Computed values

Sc3Al2InN6 (Cm)
functional: PBEsol
mean electron mass: 0.52 electron masses

Pb4SSe2Te (Cm)
functional: WC
mean electron mass: 0.15 electron masses

2H-PbI2 (P-3m1), sheet, 3 layers
functional: PBE+D3(BJ)
mean electron mass: 0.25 electron masses

In2GaSe3 (P1)
functional: r²SCAN
mean electron mass: 0.13 electron masses